Computed values

formula  symmetry  method  result
YBi2InO6  P21/c  r2SCAN meta-GGA  mean on site force constant (Y) 212 N/m; mean on site force constant (Bi) 208 N/m; mean on site force constant (In) 229 N/m; mean on site force constant (O) 135 N/m
Li4(OH)3Cl  P21/m  r2SCAN meta-GGA  mean on site force constant (Li) 82 N/m; mean on site force constant (O) 367 N/m; mean on site force constant (H) 284 N/m; mean on site force constant (Cl) 47 N/m